First-principles data

compound; symmetry; system; method; computed bandgap [eV]
Ge₅SSeTe₃; Cm; biaxial ε∥ = +2%, (001) plane; r2SCAN-L; 0.39
SrIrAl₄Si₂; P4/mmm; -; HISS+SOC; 0.00